Calculated properties

When monoclinic Zr3Cu4Zn4 (C2/m, #12) is calculated with r²SCAN, the ε1 at 633 nm is -2.7 and the dielectric loss factor ε″ at 633 nm wavelength is 17.

We ran r²SCAN on rhombohedral CaRh3Ge7 (R-3c, #167) and found that its ε1 at 633 nm is 7.7 and its dielectric loss factor ε″ at 633 nm wavelength is 23.

When InTaS2 (P63/mmc) is calculated with r²SCAN, the ε1 at 633 nm is 2.7 and the dielectric loss factor ε″ at 633 nm wavelength is 9.1.

We ran r²SCAN on hexagonal TiNiIr (P63/mmc, #194) and found that its ε1 at 633 nm is 12 and its dielectric loss factor ε″ at 633 nm wavelength is 25.